DFT results

- pristine Ni(111), ordered monolayer of the amine C6H7N (R-NH2 → RNH2*, R = phenyl), 3.85 molecules/nm², 2 per cell: rev-vdW-DF2 (remark: this kind of calculation missed its lab check; such changes were mostly too negative) change in work function on coating -2.22 eV
- clean TiC(100) surface, ordered monolayer of the thiol C8H18S (R-SH → RS* + ½ H2, R = octyl), 4.29 molecules/nm², 2 per cell: r2SCAN+rVV10 on rev-vdW-DF2 geometries (remark: this kind of calculation missed its lab check; such changes were mostly too negative) change in work function on coating -0.81 eV
- pristine Co(0001), ordered monolayer of the phosphonic acid C18H39O3P (R-PO(OH)2 → RPO3H* + ½ H2, R = octadecyl), 3.81 molecules/nm², 1 per cell: BEEF-vdW on rev-vdW-DF2 geometries (remark: this kind of calculation missed its lab check; such changes were mostly too negative) change in work function on coating -1.34 eV
- clean TiN(100) surface, ordered monolayer of the thiol C6HF5S (R-SH → RS* + ½ H2, R = pentafluorophenyl), 3.2 molecules/nm², 2 per cell: r2SCAN+rVV10 on rev-vdW-DF2 geometries (remark: this kind of calculation missed its lab check; such changes were mostly too negative) change in work function on coating 2.38 eV